DFT results

With DFT (LDA), we obtain for the (10-10) surface of Pd6Ge2Si (space group P-62m) (5.8 Å film) (remark: doubtful: it includes the strain energy of another functional's geometry) a surface energy per unit area of 1.67 J/m².